First-principles data

We ran r2SCAN+rVV10 on a substrate-free ultrathin film of anatase-type TiO₂ (parent space group I41/amd, (101) orientation, 6 cation layers) (bare 2×1 supercell of 39 Å² with 1 Al substituting for Ti and 1 interstitial H, dopants in cation layer 2 from the surface) (remark: not checked against measurements) and found that its mean effective coordination number of Al is 5.9, its mean bond length of Al is 1.913 Å, its mean Bader charge of Al is 2.53 e, its shortest distance from Al to H is 2.41 Å and its mean change in the bond vectors far from the dopants is 0.02 Å.